DFT results

Pb2Cd2Se3Te (Pm)
functional: GW (G0W0@r2SCAN)
theoretical E_gap: 1.34 eV

W2SeS2Te (Cm), +1% uniaxial strain along [001], other dimensions held
functional: r2SCAN+rVV10
theoretical E_gap: 0.51 eV